Simulation summary

According to GGA-PBEsol, NaLiBa2Pd2H6 [P-3m1] (remark: doubtful: it includes the strain energy of another functional's geometry) has an energy of mixing from NaBaPdH3 and LiBaPdH3 in the P63/mmc structure of -0.105 meV/atom.